Simulation summary

trigonal MgZn<sub>5</sub>Se<sub>2</sub>Te<sub>4</sub> (P3m1), neutral antisite magnesium on the selenium sublattice (Mg<sub>Se</sub>) (site 2 of 2), 36-atom simulation cell, with respect to the elemental phases
functional: DFT-PBEsol
remark: doubtful
ΔE<sub>f</sub>: 3.95 eV